DFT results

| Crystal | Space group | System | Method | Remark | Result |
|---|---|---|---|---|---|
| a-InGaZnO<sub>4</sub> (cooling rate 3 K/ps) | - | In atom (with a share of the trapped electrons; neighbours O at 2.22, 2.28, 2.29 and 2.44 Å; nearest metal Zn at 2.57 Å; 2.66 Å from the defect) at interstitial H (charge -1; as a hydroxyl; nearest metals Ga at 2.4 Å, In at 2.4 Å, Zn at 2.4 Å, In at 2.7 Å and Ga at 3.4 Å) | r2SCAN ΔSCF | not checked against measurements; a learned potential made the glass; metals trap two of the electrons, and in HSE06 such forms are almost never as stable as charge +1; includes a lasting rearrangement of the glass; without the cell's charged background, about 0.2 eV higher per unit of positive charge | core-level In 3d binding-energy shift (relative to its element's mean in the defect-free film) -0.14 eV |
| amorphous In-Ga-Zn-O (In:Ga:Zn = 4:2:3) | - | In atom (with a share of the trapped electrons; neighbours O at 2.08, 2.13 and 2.17 Å; nearest metal In at 2.84 Å; 1.72 Å from the defect) at an O vacancy (charge 0; the missing O was bonded to 2 In and 2 Zn; nearest metals In at 1.7 Å, In at 2.2 Å, Zn at 2.2 Å, Zn at 2.6 Å and In at 3.4 Å) | LAK ΔSCF on r2SCAN geometries | not checked against measurements; a learned potential made the glass | core-level In 3d binding-energy shift (relative to its element's mean in the defect-free film) -0.32 eV |
| non-crystalline In<sub>2</sub>O<sub>3</sub> | - | In atom (with a share of the trapped electrons; neighbours O at 2.11, 2.24, 2.24 and 2.27 Å; nearest metal In at 2.87 Å; 3.12 Å from the defect) at interstitial H (charge -1; as a hydroxyl; nearest metals In at 2.6 Å, In at 2.7 Å, In at 3.0 Å, In at 3.1 Å and In at 3.2 Å) | HSE06 ΔSCF on r2SCAN geometries | not checked against measurements; a learned potential made the glass; it may ionize in a larger cell; metals trap two of the electrons, and in HSE06 such forms are almost never as stable as charge +1; includes a lasting rearrangement of the glass; without the cell's charged background, about 0.2 eV higher per unit of positive charge | core-level In 3d binding-energy shift (relative to its element's mean in the defect-free film) -0.29 eV |
| amorphous In-Ga-Zn-O (In:Ga:Zn = 4:1:1) | - | In atom (neighbours O at 2.06, 2.10, 2.10, 2.12 and 2.25 Å; nearest metal In at 3.05 Å), defect-free, melt-quenched sample 2 | HSE06 ΔSCF on r2SCAN geometries | not checked against measurements; a learned potential made the glass | core-level In 3d binding-energy shift (relative to its element's mean in the defect-free film) -0.01 eV |
| amorphous In-Ga-Zn-O (In:Ga:Zn = 10:1:1) | - | In atom (neighbours O at 2.08, 2.14, 2.16, 2.24, 2.26 and 2.29 Å; nearest metal Ga at 2.99 Å; 2.6 Å from the defect) at interstitial H (charge +1; as a hydroxyl; nearest metals In at 2.6 Å, In at 2.7 Å, In at 2.7 Å, Ga at 2.9 Å and In at 3.0 Å) | LAK ΔSCF on r2SCAN geometries | not checked against measurements; a learned potential made the glass; without the cell's charged background, about 0.2 eV higher per unit of positive charge | core-level In 3d binding-energy shift (relative to its element's mean in the defect-free film) 0.39 eV |
| amorphous In-Ga-Zn-O (In:Ga:Zn = 5:1:3) | - | In atom (neighbours O at 2.20, 2.23, 2.23, 2.25, 2.30 and 2.44 Å; H at 1.88 Å; nearest metal Zn at 3.08 Å; 1.88 Å from the defect) at interstitial H (charge -1; as H on metal; nearest metals In at 1.9 Å, In at 1.9 Å, In at 2.5 Å, In at 2.8 Å and Zn at 3.3 Å) | HSE06 ΔSCF on r2SCAN geometries | not checked against measurements; a learned potential made the glass; usually not the lowest form at this charge; without the cell's charged background, about 0.2 eV higher per unit of positive charge | core-level In 3d binding-energy shift (relative to its element's mean in the defect-free film) -0.22 eV |
| amorphous In-Ga-O with In:Ga = 1:1 | - | In atom (neighbours O at 2.09, 2.14, 2.14, 2.19 and 2.28 Å; nearest metal In at 3.03 Å; 3.03 Å from the defect) at interstitial H (charge +1; as a hydroxyl; nearest metals In at 2.6 Å, In at 2.7 Å, In at 2.7 Å, In at 3.0 Å and Ga at 3.0 Å) | HSE06 ΔSCF on r2SCAN geometries | not checked against measurements; a learned potential made the glass; includes a lasting rearrangement of the glass; without the cell's charged background, about 0.2 eV higher per unit of positive charge | core-level In 3d binding-energy shift (relative to its element's mean in the defect-free film) 0.74 eV |
| amorphous In-Ga-Zn-O (In:Ga:Zn = 1:1:4) | - | In atom (with a share of the trapped electrons; neighbours O at 2.19, 2.28, 2.34 and 2.63 Å; nearest metal In at 3.36 Å; 1.83 Å from the defect) at an O vacancy (charge 0; the missing O was bonded to 2 In and 2 Zn; nearest metals In at 1.8 Å, In at 2.2 Å, Zn at 2.4 Å, Zn at 3.0 Å and Zn at 3.4 Å) | HSE06 ΔSCF on r2SCAN geometries | not checked against measurements; a learned potential made the glass; it may ionize in a larger cell | core-level In 3d binding-energy shift (relative to its element's mean in the defect-free film) -0.53 eV |
| zinc-blende InP | F-43m | S on P's site, charge +1, atom: In with 3 P at 2.54 Å and 1 S at 2.65 Å, 2.6 Å from the defect | r2SCAN ΔSCF | such values missed their lab check, which had only other elements; one k-point can split like atoms by about 0.3 eV | core-level In 3d binding-energy shift (relative to the perfect crystal) 0.58 eV; initial-state part of the In 3d shift (relative to the perfect crystal) 0.52 eV; final-state (screening) part of the In 3d shift (relative to the perfect crystal) 0.06 eV |
| amorphous In-Ga-Zn-O (In:Ga:Zn = 3:2:1) | - | In atom (neighbours O at 2.14, 2.16, 2.16, 2.18 and 2.24 Å; nearest metal Ga at 3.12 Å; 2.05 Å from the defect) at an O vacancy (charge +2; the missing O was bonded to 2 In and 1 Ga; nearest metals In at 2.0 Å, In at 2.4 Å, Ga at 2.6 Å, Ga at 3.0 Å and Ga at 3.4 Å) | r2SCAN ΔSCF | not checked against measurements; a learned potential made the glass; without the cell's charged background, about 0.2 eV higher per unit of positive charge | core-level In 3d binding-energy shift (relative to its element's mean in the defect-free film) 0.41 eV |
| amorphous In-Ga-Zn oxide (In:Ga:Zn = 3:1:2) | - | In atom (with a share of the trapped electrons; neighbours O at 2.05, 2.18, 2.23 and 2.25 Å; nearest metal In at 2.88 Å; 5.35 Å from the defect) at interstitial H (charge -1; as a hydroxyl; nearest metals Zn at 2.3 Å, Zn at 2.5 Å, In at 2.8 Å, In at 2.8 Å and Zn at 2.9 Å) | r2SCAN ΔSCF | not checked against measurements; a learned potential made the glass; it may ionize in a larger cell; metals trap two of the electrons, and in HSE06 such forms are almost never as stable as charge +1; without the cell's charged background, about 0.2 eV higher per unit of positive charge | core-level In 3d binding-energy shift (relative to its element's mean in the defect-free film) -0.74 eV |
| amorphous In-Ga-Zn-O (In:Ga:Zn = 1:3:2) | - | metal with a share of the trapped electrons at an O vacancy holding one H (charge -1; with two electrons trapped on metals) | r2SCAN ΔSCF | not checked against measurements; a learned potential made the glass; without the cell's charged background, about 0.2 eV higher per unit of positive charge; some sites may ionize in a larger cell; some sites include a lasting rearrangement of the glass; most sites are probably less stable than at charge +1 | core-level In 3d binding-energy shift (relative to its element's mean in the defect-free film, mean over 10 sites where that is In) -0.48 eV; core-level In 3d binding-energy shift (relative to its element's mean in the defect-free film, lowest of 10 sites where that is In) -1.00 eV; core-level In 3d binding-energy shift (relative to its element's mean in the defect-free film, highest of 10 sites where that is In) -0.18 eV; core-level In 3d binding-energy shift (relative to its element's mean in the defect-free film, mean over the 3 sites where it's bonded to 3 O) -0.49 eV; core-level In 3d binding-energy shift (relative to its element's mean in the defect-free film, mean over the 7 sites where it's bonded to 4 O) -0.47 eV |
| amorphous In-Ga-O with In:Ga = 2:1 | - | In atom (neighbours O at 2.15, 2.21, 2.24, 2.34, 2.35 and 2.57 Å; H at 1.81 Å; nearest metal In at 2.89 Å; 1.81 Å from the defect) at interstitial H (charge -1; as H on metal; nearest metals In at 1.8 Å, In at 2.2 Å, In at 2.5 Å, In at 3.0 Å and In at 3.2 Å) | HSE06 ΔSCF on r2SCAN geometries | not checked against measurements; a learned potential made the glass; usually not the lowest form at this charge; includes a lasting rearrangement of the glass; without the cell's charged background, about 0.2 eV higher per unit of positive charge | core-level In 3d binding-energy shift (relative to its element's mean in the defect-free film) 0.13 eV |
| amorphous In-Ga-Zn-O (In:Ga:Zn = 1:3:6) | - | In atom (with a share of the trapped electrons; neighbours O at 2.23, 2.26, 2.33 and 2.43 Å; nearest metal Zn at 2.97 Å; 3.5 Å from the defect) at interstitial H (charge -1; as a hydroxyl; nearest metals Zn at 2.5 Å, Zn at 2.6 Å, In at 2.7 Å, Ga at 3.0 Å and Zn at 3.0 Å) | HSE06 ΔSCF on r2SCAN geometries | not checked against measurements; a learned potential made the glass; it may ionize in a larger cell; metals trap two of the electrons, and in HSE06 such forms are almost never as stable as charge +1; includes a lasting rearrangement of the glass; without the cell's charged background, about 0.2 eV higher per unit of positive charge | core-level In 3d binding-energy shift (relative to its element's mean in the defect-free film) -1.18 eV |